| Formula | Space group | System | Theory | Remark | Result | measured |
|---|---|---|---|---|---|---|
| monoclinic NbNO2F6 | C2/m | - | PET-OMAD-S+D3(BJ) (machine-learned potential) | - | volume per atom 14.8 A^3/atom | - |
| monoclinic C12H28NiP2Se4 | P2_1/c | at a pressure of 6 GPa | DFT (LDA) | - | me* 1.85 m0 | - |
| Cr8N | P42/mnm | - | DFT (r2SCAN) | - | DOS within ~0.4 eV of EF 0.876 states/eV per atom; Hill-averaged shear modulus GH 127.0 GPa; polycrystalline Young's modulus (Hill) 330.9 GPa; C11 433.8 GPa; C12 235.8 GPa; C13 169.5 GPa | - |
| hexagonal BaGe3O4 | P-62c | (10-10) plane strained biaxially by +2.4%, remaining dimensions unchanged | evGW@r2SCAN | - | theoretical VBM–CBM gap 3.86 eV | - |
| cubic Sc3Tl | Pm-3m | - | DFT-PBEsol | - | volume per atom 22.3 A^3/atom | - |
| Mn3Ni | Pm-3n | - | RPA@r2SCAN | doubtful: it includes the strain energy of another functional's geometry | formation energy per atom 0.07 eV/atom | - |
| Cs2Ag2HfS4 | C222 | - | DFT (LDA) | - | me* 0.35 m0 | - |
| LaVS4 | I41/a | - | optPBE-vdW | - | B0 61 GPa | - |
| trigonal VMo3S7Se | P3m1 | in the NbMo3S7Se lattice | r2SCAN+D3(BJ) | - | average nearest-neighbor distance 2.410 Å; ⟨dNN⟩ (V site, 6-fold coordination) 2.370 Å | - |
| MnVSe3 | P21/m | - | PBEsol+DMFT | - | maximum PM-phase persistent d-shell moment 3.537 μ_B; maximum equal-time d-shell moment 3.716 μ_B | - |
| rhombohedral GaAl3P3As | R3m | - | DFT (LDA) | - | volume per atom 20.6 A^3/atom | - |
| Ir7Ge2Si2 | P3m1 | - | DFT (LDA) | doubtful: it includes the strain energy of another functional's geometry | formation energy per atom -0.10 eV/atom | - |
| monoclinic ordered GaSb0.25As0.75 | Cm | uniaxially strained by -1.5% along [001] | MACE-MPA-0 (machine-learned potential) | - | total energy per atom referenced to zero strain 1.382 meV atom⁻¹; uniaxial stress (+ tensile, − compressive) -1.169 GPa | - |
| TaMoS2Se2 | - | sheet, +4% uniaxial strain along a shortest lattice vector, other dimensions held | r2SCAN+rVV10 | - | DOS within ~0.2 eV of EF 0.409 states/eV per atom | - |
| Hf2C | P-3m1 | on the lattice of Ta2C | DFT-PBEsol | - | Debye temperature (elastic) 368.6 K | - |
| orthorhombic B4BiAsSb2 | Amm2 | - | GW (G0W0@HSE06) | - | theoretical minimum direct band gap 1.130 eV; median energy of optical excitations 5.391 eV | - |
| cubic HfAgZn2 | Fm-3m | - | HSE12 | - | volume per atom 16.7 A^3/atom | - |
| cubic TiCu5 | F-43m | +1.5% uniaxial deformation along [110], cell otherwise fixed | DFT-PBEsol | - | DOS within ~0.2 eV of EF 0.707 states/eV per atom; total energy per atom referenced to zero strain 2.191 meV atom⁻¹; uniaxial stress (+ tensile, − compressive) 3.701 GPa | - |
| Au2AgSn | R3m | - | DFT (r2SCAN) | - | DOS within ~0.2 eV of EF 0.286 states/eV per atom | - |
| C7H7ClN2S | P-1 | at 2 GPa | HSEsol | - | theoretical minimum direct band gap 4.317 eV | - |
| kyanite (Al2SiO5) | P-1 | -2.4% uniaxial strain along [100] | DFT (r2SCAN) | - | theoretical VBM–CBM gap 6.77 eV | unstrained Al2SiO5 (kyanite, P-1): band gap 9.4 eV (300 K, normal-incidence specular reflectance) |
| monoclinic WMo2S2Se4 | Cm | - | rev-vdW-DF2 | - | volume per atom 19.7 A^3/atom | - |
| orthorhombic Sc3AsSeS | Imm2 | - | DFT (r2SCAN) | - | longest Sc–neighbour distance in the first coordination sphere 2.792 Å | - |
| Ga4Al3Sb2As5 | Imm2 | - | DFT (LDA) | doubtful: it includes the strain energy of another functional's geometry | formation energy per atom -0.31 eV/atom | - |